Formula & Case & Theory & Remark & lg θ$_{eq}$ for molecular adsorption at 250 °C, with no reactions considered \\
\hline
bare Cu(111) & tetrakis(dimethylamido)hafnium adsorbed on a full inhibitor layer of 1-hexyne (bound by BuCCH → C6H9* + ½ H2; 6.1 per nm²), less one molecule per cell,, 1.48 nm² cell, gas at 10 Pa & transition-state theory on optB88-vdW//r²SCAN+rVV10 & not checked against measurements; the reference layer relaxed to a lower form; with estimated vibrations & -5.6 \\